First-principles data

Within r2SCAN+rVV10, α-MoO3(010) following HF adsorption on the bare surface to θ = 7.0 nm⁻² (cell area 1.29 nm²) (remark: a rebuilt layer, which a real surface needn't reach; from a provisional projection; the slab may be too thin) is found to have an ICOHP(H-O), mean for added H bonded to 1 O of -8.97 eV. Within DFT (PBEsol), the band of the O-H stretch of OH bonded to two Al (the higher in wavenumber of 2 such; 3 modes per cell) at the reacting site before the step O-H* + SiPh(OMe)3 → O-SiPh(OMe)2* + MeOH on hydroxylated α-Al2O3(0001), with 15.3 bridging OH per nm² (1.4 nm² cell) (remark: not checked against measurements; rough, from few k-points) is found to have a per-cell infrared absorption intensity summed over x and y in the surface plane of 15 km/mol.